Calculated properties

According to r2SCAN meta-GGA, Ba4 Cd1 In1 (P4/mmm) has an interband ε_2 at 3 eV of 4.9 and an interband ε_2 at 5 eV of 2.4.

At the r2SCAN meta-GGA level, klockmannite CuSe (P63/mmc) shows an interband ε_2 at 3 eV of 2.5 and an interband ε_2 at 5 eV of 8.1.

At the r2SCAN+rVV10 level, Sb1 Se2 Si1 Y4 (P2/m) shows an interband ε_2 at 0.5 eV of 1.3, an interband ε_2 at 0.75 eV of 0.34, an interband ε_2 at 1 eV of 1.4, an interband ε_2 at 1.25 eV of 4.9, an interband ε_2 at 1.5 eV of 7.5 and an interband ε_2 at 2 eV of 9.5.

At the r2SCAN meta-GGA level, Ir1 La4 Pd2 (C2/m) shows an interband ε_2 at 0.5 eV of 63, an interband ε_2 at 0.75 eV of 35, an interband ε_2 at 1 eV of 28, an interband ε_2 at 1.25 eV of 22, an interband ε_2 at 1.5 eV of 21 and an interband ε_2 at 2 eV of 16.

At the r2SCAN meta-GGA level, Ag4Zn3Al (P4/mmm) shows an interband ε_2 at 3 eV of 11 and an interband ε_2 at 5 eV of 2.7.

According to r2SCAN meta-GGA, As2 Ba1 Ru1 Ta1 (I-4m2) has an interband ε_2 at 3 eV of 11 and an interband ε_2 at 5 eV of 8.1.

According to r2SCAN meta-GGA, Au6 Pd5 Pt1 (Immm) has an interband ε_2 at 0.5 eV of 37, an interband ε_2 at 0.75 eV of 31, an interband ε_2 at 1 eV of 28, an interband ε_2 at 1.25 eV of 24, an interband ε_2 at 1.5 eV of 21 and an interband ε_2 at 2 eV of 15.

At the r2SCAN meta-GGA level, Al2 Ca1 (Imma) shows an interband ε_2 at 0.5 eV of 28, an interband ε_2 at 0.75 eV of 33, an interband ε_2 at 1 eV of 26, an interband ε_2 at 1.25 eV of 27, an interband ε_2 at 1.5 eV of 24 and an interband ε_2 at 2 eV of 31.

According to r2SCAN meta-GGA, Pd4As (P-421c) has an interband ε_2 at 0.5 eV of 101, an interband ε_2 at 0.75 eV of 51, an interband ε_2 at 1 eV of 41, an interband ε_2 at 1.25 eV of 35, an interband ε_2 at 1.5 eV of 30 and an interband ε_2 at 2 eV of 18.

At the r2SCAN meta-GGA level, Co1 P1 Te1 Zr2 (P63/mmc) shows an interband ε_2 at 3 eV of 18 and an interband ε_2 at 5 eV of 9.9.

At the r2SCAN meta-GGA level, Nb6 Pt1 V1 (Pm-3) shows an interband ε_2 at 3 eV of 17 and an interband ε_2 at 5 eV of 12.

According to r2SCAN meta-GGA, La2 N1 O1 (R-3m) has an interband ε_2 at 3 eV of 1.8 and an interband ε_2 at 5 eV of 2.6.

At the r2SCAN meta-GGA level, Al1 Ga1 Zr1 (P-6m2) shows an interband ε_2 at 0.5 eV of 53, an interband ε_2 at 0.75 eV of 42, an interband ε_2 at 1 eV of 31, an interband ε_2 at 1.25 eV of 23, an interband ε_2 at 1.5 eV of 20 and an interband ε_2 at 2 eV of 20.

According to r2SCAN meta-GGA, Mg1 Rh6 Sc5 (Immm) has an interband ε_2 at 3 eV of 7.2 and an interband ε_2 at 5 eV of 14.

At the r2SCAN meta-GGA level, Pd1 Rh3 Zr4 (Pm) shows an interband ε_2 at 0.5 eV of 62, an interband ε_2 at 0.75 eV of 46, an interband ε_2 at 1 eV of 36, an interband ε_2 at 1.25 eV of 26, an interband ε_2 at 1.5 eV of 24 and an interband ε_2 at 2 eV of 20.

According to r2SCAN meta-GGA, Hf3Mo2Ga3 (P63/mcm) has an interband ε_2 at 3 eV of 16 and an interband ε_2 at 5 eV of 9.5.